Within r²SCAN+rVV10, Ni(CN)2 (Cmcm) is found to have a ΔEf of 0.30 eV/atom. When Ni(CN)2 (phase not stated) is measured, the formation enthalpy is 30.5 kcal/mol (298 K, precipitated).

Within r²SCAN, Ga3AlO6 (Cm) is found to have an average volume per atom of 10.2 A^3/atom.